{"compound": "α-AlF3(01-12) at the hexacoordinated surface site", "system": "reaction Al(Me2amd)3* → Al vacancy + Al(Me2amd)3(g) (Me2amd = N,N'-dimethylacetamidinate) at a top Al atom (originally bonded to 6 F), lateral cell area of 1.92 nm²", "method": "RPBE//r²SCAN+rVV10", "remark": "not checked against measurements; a state may be metastable", "energy change on desorption of the etch product [eV]": 0.21}